Simulation summary

Within r2SCAN, trigonal CuNa3F4 (P-3m1) is found to have a mean atomic volume of 13.1 Å³ per atom. inverse perovskite InLa3N was studied in r2SCAN+rVV10, where its γ (most stable face and termination) equals 0.86 J m-2 and its work function of the most stable termination of the lowest-energy surface equals 2.95 eV.